[LAK on r2SCAN geometries] In-Ga-Zn oxide (amorphous, 1:1:2 metal atomic ratio), Zn atom (neighbours O at 1.86, 1.98 and 2.02 Å; H at 1.63 Å; nearest metal Ga at 2.90 Å; 1.63 Å from the defect) at interstitial H (charge -1; as H on metal; nearest metals Zn at 1.6 Å, In at 1.9 Å, Ga at 2.5 Å, Ga at 3.0 Å and Ga at 3.4 Å) (remark: such values missed their lab check; a learned potential made the glass; usually not the lowest form at this charge; includes a lasting rearrangement of the glass; the sign means little, as η is near 1): quadrupole coupling C_Q of ⁶⁷Zn = 18.6 MHz, field-gradient asymmetry η = 0.83
[r2SCAN] a-In-Zn-O (cation ratio In:Zn = 1:3), Zn atom (bonded to 4 O; 3.55 Å from the defect) (the higher in coupling of 2 such) at interstitial H (charge -1; as H on metal; nearest metals Zn at 1.6 Å, In at 1.9 Å, Zn at 2.7 Å, Zn at 3.0 Å and Zn at 3.1 Å) (remark: such values missed their lab check; a learned potential made the glass; usually not the lowest form at this charge): quadrupole coupling C_Q of ⁶⁷Zn = 27.1 MHz, field-gradient asymmetry η = 0.65
[LAK on r2SCAN geometries] a-Ga-Zn-O (cation ratio Ga:Zn = 1:2), Zn atom (bonded to 4 O; to 5 O without the defect; 3.79 Å from the defect) at interstitial H (charge -1; as a hydroxyl; nearest metals Zn at 2.4 Å, Zn at 2.4 Å, Ga at 2.5 Å, Zn at 2.9 Å and Zn at 3.1 Å) (remark: such values missed their lab check; a learned potential made the glass; metals trap two of the electrons, and in HSE06 such forms are almost never as stable as charge +1; includes a lasting rearrangement of the glass): quadrupole coupling C_Q of ⁶⁷Zn = -16.1 MHz
[r2SCAN] amorphous In-Zn oxide (In:Zn = 1:5), Zn atom (bonded to 4 O at 1.89 to 2.24 Å), defect-free, quenched sample 4 (remark: such values missed their lab check; a learned potential made the glass): quadrupole coupling C_Q of ⁶⁷Zn = 31.7 MHz, field-gradient asymmetry η = 0.51
[r2SCAN] In-Ga-Zn oxide (amorphous, 1:3:6 metal atomic ratio), Zn atom (bonded to 3 O; to 4 O without the defect; 1.58 Å from the defect) at an O vacancy (charge 0; the missing O was bonded to 2 Ga and 2 Zn; nearest metals Ga at 1.5 Å, Zn at 1.6 Å, Zn at 2.3 Å, Ga at 2.7 Å and Ga at 3.5 Å) (remark: such values missed their lab check; a learned potential made the glass): quadrupole coupling C_Q of ⁶⁷Zn = 22.3 MHz, field-gradient asymmetry η = 0.12
[r2SCAN] In-Ga-Zn oxide (amorphous, 2:1:3 metal atomic ratio), Zn atom (bonded to 5 O at 1.94 to 2.50 Å), no defects, quench #4 (remark: such values missed their lab check; a learned potential made the glass; the sign means little, as η is near 1): quadrupole coupling C_Q of ⁶⁷Zn = 17.8 MHz, field-gradient asymmetry η = 0.98
[r2SCAN] amorphous In-Zn oxide (In:Zn = 1:2), Zn atom (bonded to 4 O; 2.36 Å from the defect) at two interstitial H from a split H2 (charge 0; as one H on metal and a hydroxyl; the metals nearest to either H are Zn at 1.6 Å, Zn at 2.4 Å, Zn at 2.4 Å, Zn at 2.5 Å and In at 2.6 Å) (remark: such values missed their lab check; a learned potential made the glass): quadrupole coupling C_Q of ⁶⁷Zn = 17.9 MHz, field-gradient asymmetry η = 0.44
[r2SCAN] a-Ga-Zn-O (cation ratio Ga:Zn = 1:5), Zn atom (bonded to 4 O at 1.98 to 2.05 Å), no defects, quench #7 (remark: such values missed their lab check; a learned potential made the glass): quadrupole coupling C_Q of ⁶⁷Zn = -16.3 MHz, field-gradient asymmetry η = 0.65
[LAK on r2SCAN geometries] amorphous In-Ga-Zn oxide (In:Ga:Zn = 5:1:6), Zn atom (bonded to 5 O; to 4 O without the defect; 2.44 Å from the defect) at interstitial H (charge -1; as a hydroxyl; nearest metals Zn at 2.3 Å, Zn at 2.4 Å, Zn at 2.5 Å, In at 2.5 Å and Zn at 2.8 Å) (remark: such values missed their lab check; a learned potential made the glass; it may ionize in a larger cell; metals trap two of the electrons, and in HSE06 such forms are almost never as stable as charge +1): quadrupole coupling C_Q of ⁶⁷Zn = -14.1 MHz
[HSE06 on r2SCAN geometries] In-Ga-Zn oxide (amorphous, 1:3:2 metal atomic ratio), Zn atom (bonded to 4 O and 1 H; to 4 O without the defect; 1.96 Å from the defect) at an O vacancy holding one H (charge -1; as H on metal; the missing O was bonded to 2 Ga and 2 Zn; nearest metals Ga at 1.8 Å, Zn at 2.2 Å, Ga at 2.4 Å, Zn at 3.3 Å and Ga at 3.6 Å) (remark: such values missed their lab check; a learned potential made the glass; metals trap two of the electrons, and in HSE06 such forms are almost never as stable as charge +1): quadrupole coupling C_Q of ⁶⁷Zn = 39.8 MHz
[r2SCAN] a-Ga-Zn-O (cation ratio Ga:Zn = 2:1), Zn atom (bonded to 4 O and 1 H; to 5 O without the defect; 1.78 Å from the defect) at an O vacancy holding two H (charge +2; as one H on metal and a hydroxyl; the missing O was bonded to 2 Ga and 2 Zn; nearest metals Ga at 1.7 Å, Ga at 2.3 Å, Zn at 2.4 Å, Zn at 2.5 Å and Ga at 3.5 Å) (remark: such values missed their lab check; a learned potential made the glass): quadrupole coupling C_Q of ⁶⁷Zn = 11.9 MHz, field-gradient asymmetry η = 0.56
[HSE06 on r2SCAN geometries] amorphous Ga-Zn oxide (Ga:Zn = 1:1), Zn atom (bonded to 4 O; 4.00 Å from the defect) at an O vacancy (charge 0; the missing O was bonded to 2 Ga and 1 Zn; nearest metals Ga at 1.4 Å, Zn at 1.9 Å, Ga at 2.0 Å, Ga at 3.3 Å and Ga at 3.4 Å) (remark: such values missed their lab check; a learned potential made the glass): quadrupole coupling C_Q of ⁶⁷Zn = -14.2 MHz
[HSE06 on r2SCAN geometries] amorphous In-Ga-Zn oxide (In:Ga:Zn = 3:2:1), Zn atom (neighbours O at 1.91, 1.91 and 2.09 Å; H at 1.64 Å; nearest metal Zn at 3.05 Å; 1.64 Å from the defect) at interstitial H (charge -1; as H on metal; nearest metals Zn at 1.6 Å, In at 1.9 Å, In at 2.8 Å, Ga at 3.1 Å and In at 3.4 Å) (remark: such values missed their lab check; a learned potential made the glass; usually not the lowest form at this charge; includes a lasting rearrangement of the glass): quadrupole coupling C_Q of ⁶⁷Zn = 23.3 MHz, field-gradient asymmetry η = 0.64
[LAK on r2SCAN geometries] underdense amorphous InGaZnO4 of density 5.53 g/cm³, Zn atom (bonded to 4 O; 3.99 Å from the defect) at two interstitial H from a split H2 (charge 0; as one H on metal and a hydroxyl; the metals nearest to either H are Zn at 1.6 Å, Ga at 2.4 Å, Zn at 2.5 Å, Ga at 2.6 Å and Zn at 2.7 Å) (remark: such values missed their lab check; a learned potential made the glass): quadrupole coupling C_Q of ⁶⁷Zn = -21.3 MHz
[HSE06 on r2SCAN geometries] a-In-Zn-O (cation ratio In:Zn = 1:1), Zn atom (bonded to 4 O at 1.91 to 2.30 Å), no defects, quench #5 (remark: such values missed their lab check; a learned potential made the glass): quadrupole coupling C_Q of ⁶⁷Zn = 37.0 MHz
[r2SCAN] In-Ga-Zn oxide (amorphous, 5:1:3 metal atomic ratio), Zn atom (neighbours O at 1.94, 1.94 and 1.98 Å; H at 1.62 Å; nearest metal Zn at 2.85 Å; 1.62 Å from the defect) at an O vacancy holding one H (charge -1; as H on metal; the missing O was bonded to 2 In and 2 Zn; nearest metals In at 1.7 Å, In at 2.0 Å, Zn at 2.3 Å, Zn at 2.9 Å and Ga at 3.6 Å) (remark: such values missed their lab check; a learned potential made the glass; it may ionize in a larger cell; metals trap two of the electrons, and in HSE06 such forms are almost never as stable as charge +1): quadrupole coupling C_Q of ⁶⁷Zn = 20.8 MHz, field-gradient asymmetry η = 0.78